DFT results

Within r2SCAN, Reuss's bound at 300 K, orthorhombic Zn3Ag6Cu2Si2 (space group Pmma) is found to have a r2SCAN-calculated K_Reuss at room temperature of 94.8 GPa.
Within HSE06, with r2SCAN's spin-orbit correction, triclinic Cd2B2O5 (space group P-1) (wavelength: 248, thickness: 2000, diameter: 80, bias: 5, gap: HSE06, bands: semilocal, electron mobility: 100) (remark: with an input set by hand) is found to have a computed energy gap of the photodiode's absorbing layer of 4.32 eV.
ZrTaC2 (space group P4/nmm) was studied in r2SCAN, where its formation enthalpy equals -0.85 eV/atom.
orthorhombic Ti2PbO5 (space group Pbam) was studied in HSE06, where its computed smallest direct band-gap energy E_g,dir equals 3.26 eV.
Within r2SCAN, a (0001)-oriented rhombohedral InBiTl2Se4 surface (space group R-3m) (remark: may be polar) is found to have a surface energy of 0.43 J m⁻².
Within r2SCAN, orthorhombic Ti2BeCaO6 (space group Pmc2_1) is found to have a formation enthalpy of -3.20 eV/atom.
rhombohedral Bi3Te4 (space group R-3m) was studied in r2SCAN+rVV10, where its formation enthalpy equals -0.19 eV/atom.
AgCdGaTeSe2 (space group C2221) was studied in r2SCAN, where its net magnetization equals 0.00 μ_B/atom.
The (110) surface of NaB12 (space group Fm-3m) was studied in r2SCAN, where its surface energy equals 1.62 J m⁻².
Within r2SCAN, a (310)-oriented tetragonal Ga5Pt surface (space group I4/mcm) is found to have a surface energy of 0.80 J m⁻².
monoclinic W5V5Si6 (space group Cm) was studied in r2SCAN, where its intrinsic resistivity at 300 K equals 137.1 uOhm cm.
HfTiCrC3 (space group P-6m2) was studied in r2SCAN, where its mass per unit volume equals 8.48 g cm⁻³, its E_coh per atom equals 6.82 eV/atom and its DOS at the Fermi level equals 0.221 per eV per atom.
Within r2SCAN, tetragonal VCs4Se4 (space group I4_1/acd) (remark: the magnetic order is undecided) is found to have a maximum magnetic moment on an individual atom of 0.99 μB, a saturation magnetization of 0.03 T and an energy by which FM order is favored over the best competing order of 1 meV per magnetic atom.
cubic In2ZnS4 was studied in HSE06 with spin-orbit coupling where it matters, averaged at 300 K, over all directions, where its average effective mass of holes with the HSE06 hybrid functional equals 1.53 m₀.
Within OFR2, cubic GaMnFe2 (space group Fm-3m) is found to have a net magnetization of 0.00 μ_B/atom.
Within r2SCAN, a (111)-oriented triclinic Cu4B9Se9 surface (space group P-1) is found to have a surface energy of 0.10 J m⁻².
Within r2SCAN, tetragonal TcC (space group I4_1md) is found to have a bulk modulus of 387 GPa.
rhombohedral Zn2SeS (space group R3m) was studied in r2SCAN, where its mass per unit volume equals 4.75 g cm⁻³, its E_compound − E_competing phases equals 13 meV atom⁻¹ and its E_coh per atom equals 3.01 eV/atom.
trigonal GaGeSe (space group P-3m1) was studied in HSE06, where its computed VBM–CBM gap equals 0.76 eV.
orthorhombic KRb3Te4 (space group Pbam) was studied in HSE06, where its computed smallest direct band-gap energy E_g,dir equals 1.00 eV and its computed band gap in the presence of spin-orbit coupling equals 0.86 eV.
Within r2SCAN, cubic TaRbO3 is found to have a rigidity modulus of 139 GPa and a Young's modulus E of 340 GPa.
Within r2SCAN, rhombohedral SnPtS (space group R3) is found to have a mass per unit volume of 9.78 g cm⁻³ and an E_coh per atom of 4.59 eV/atom. Experiment gives SnPtS (orthorhombic) a density of 10.06 g/cm³ (X-ray density).
Within r2SCAN, the (001) surface of WP (space group P42mc) is found to have a surface energy of 2.11 J m⁻².
Within Boltzmann equation in r2SCAN, ZnO (space group F-43m) (temperature: 300, grain: 20) is found to have a lattice thermal conductivity (κ_xx + κ_yy + κ_zz)/3 at room temperature (r2SCAN, BTE) of 53.01 W/(m·K), a lowest directional κ_L at room temperature (r2SCAN, phonon BTE) of 53.01 W/(m·K), a ratio of largest to smallest principal lattice thermal conductivity at room temperature from the phonon Boltzmann equation at the r²SCAN level of 1.00, a r2SCAN Boltzmann-equation mean phonon linewidth relative to frequency at room temperature of 0.71 %, a relative coherence contribution to the lattice thermal conductivity at room temperature (BTE, r2SCAN) of 0.50 % and a direction-averaged κ_L (r2SCAN, 300 K, 20 nm grains) of 11.7 W/(m·K). Experiment gives ZnO (wurtzite, P63mc) a thermal conductivity of 0.54 W/(cm K) (300 K).